We ran r2SCAN molecular dynamics on one impact of a neutral 50 eV Ar atom on uncovered TiN(100) substrate (incident at 55° from the normal, on a line that passes 1.89 Å from N at the top and 1.72 Å from Ti 0.2 Å below the top, slab at 0 K, depths below the host's highest atom, negative above it) (remark: one trajectory, not a mean) and found that its instantaneous depth of the bombarding particle 0.8 fs into the trajectory is -3.98 Å, its instantaneous depth of the bombarding particle 5 fs into the trajectory is -3.60 Å, its instantaneous depth of the bombarding particle 9.2 fs into the trajectory is -3.23 Å, its instantaneous depth of the bombarding particle 13.4 fs into the trajectory is -2.86 Å, its instantaneous depth of the bombarding particle 17.6 fs into the trajectory is -2.48 Å and its instantaneous depth of the bombarding particle 21.8 fs into the trajectory is -2.12 Å.